Calculated properties

RhS3Sb [No. 11], two-dimensional (2D) nanosheet, 1-layer-thick film
functional: r2SCAN+D3(BJ)+SOC
cleaving energy: 0.35 J m⁻²

Hf4InSn [No. 124], (101) surface plane, 4.3 Å slab
functional: HSEsol
remark: doubtful: it includes the strain energy of another functional's geometry
surface energy γ: 1.74 J m⁻²

B3 AlSb, Re at the Al position, 1 in every 16 substituted
functional: HSE
remark: doubtful: it includes the strain energy of another functional's geometry
substitution energy: 3.94 eV

Pb2Pt3Zn [No. 63]
functional: HSE
density of states N(E) averaged over approximately EF ± 0.4 eV: 0.307 states/eV per atom

Cu4InSc [No. 216], Zn at the Cu position, 1 in every 16 substituted
functional: MACE-MPA-0 (machine-learned potential)
substitution energy: 0.03 eV

Ag3La4Pd [No. 123], Pt at the Ag position (14-fold site), 1 in every 12 substituted
functional: r2SCAN+D3(BJ)-ATM+SOC
remark: doubtful: it includes the strain energy of another functional's geometry
substitution energy: -1.89 eV

As2GaIn5P4 [No. 115], Ge at the In position (next to 2 As and 2 P), 1 in every 10 substituted
functional: GGA-PBEsol
substitution energy: 1.01 eV

Ag2In2Se6Si [No. 9], neutral Se monovacancy (site 4 of 6), 44-site supercell
functional: HSE
maximum host-atom displacement: 1.364 Å

Ag2Au2Mg3 [No. 12], In at the Mg position (next to 2 Ag, 6 Au and 6 Mg), 1 in every 12 substituted
functional: HISS
density of states N(E) averaged over approximately EF ± 0.4 eV: 0.230 states/eV per atom

Br5Li2Mn [No. 8], Sn at the Mn position, 1 in every 4 substituted
functional: mBEEF
remark: doubtful: it includes the strain energy of another functional's geometry
substitution energy: 0.91 eV

Ag3Au4CdIn [No. 8]
functional: LDA (VWN)
remark: doubtful: it includes the strain energy of another functional's geometry
Au4Ag3In2–Au4Ag3Cd2 mixing energy (C2/m endmembers as reference): 3.626 meV per atom

H4INaO2 [No. 2], Te at the I position, 1 in every 6 substituted
functional: r²SCAN
net magnetic moment of the simulation cell (spin only): 1 μ_B
largest on-site spin moment: 0.423 μ_B

Y3CuO [Cmcm], (100) surface, 7.1 Å film
functional: BEEF-vdW
vacuum work function: 3.07 eV

TiV5S6 [P-31m]
functional: PET-OMat-S (machine-learned potential)
volume: 13.6 Å^3/atom

Ti3Nb3Ge4 [C2], Al substituting for Ge (site 1 of 3), 1 in 12
functional: HSE
density of states N(E) averaged over approximately EF ± 0.4 eV: 0.318 states/eV per atom

Co3TaTi2 [No. 123], (101) surface plane, 5.5 Å slab
functional: GGA-PBEsol
vacuum work function: 3.98 eV

ScGeO [P4/nmm]
functional: WC
density of states N(E) averaged over approximately EF ± 0.2 eV: 0.197 states/eV per atom

AgPd4 [No. 166], (10-11) surface plane, 4.8 Å slab
functional: BEEF-vdW
vacuum work function: 5.23 eV

Ta [No. 194], (0001) surface plane, 9.3 Å slab
functional: r²SCAN
⟨dNN⟩: 2.759 Å
height difference between the highest and lowest nuclei in the film: 8.693 Å
smallest interatomic separation: 2.674 Å

AuInSn [No. 216]
functional: PBEsol+D3(BJ)
density of states N(E) averaged over approximately EF ± 0.2 eV: 0.356 states/eV per atom
⟨vF⟩: 10.61 10⁵ m/s

HfMoN2 [P-6m2], neutral N-on-Hf antisite, 32-atom cell
functional: HSE
density of states N(E) averaged over approximately EF ± 0.4 eV: 0.384 states/eV per atom

TiCo2Al3 [P4/mmm], Zn substituting for Al (8-fold site), 1 in 12
functional: r²SCAN
a-axis lattice constant: 2.819 Å
cell parameter along the c axis: 9.681 Å
average distance from the dopant site to its 8 nearest neighbors: 2.463 Å
relative change in mean atomic volume: 0.036 %

hexagonal Ga2S3 [No. 169], C at the S position (site 3 of 3), 1 in every 18 substituted
functional: r²SCAN
substitution energy: 4.87 eV

HgZnCd2S4 [Amm2]
functional: WC
calculated band-gap energy: 0.80 eV